compound & space group & case & functional & remark & ΔH relative to Pnnm [meV per atom] \\
\hline
BeSe2 & C2/m & at p = 2 GPa & PET-MAD-S 1.6 (machine-learned potential) & doubtful & 66.34 \\